{"compound": "C solute at the Σ13(431)[-111] symmetric tilt grain boundary of fcc Cu", "system": "interstitial impurity, 1.02 impurity atoms per nm²", "method": "DFT (r2SCAN)", "remark": "the solute changed the boundary's structure", "shortest C-Cu distance [Å]": 2.01, "Bader charge of the C solute [e]": -1.02, "expansion normal to the boundary, relative to the clean one [Å]": 0.05}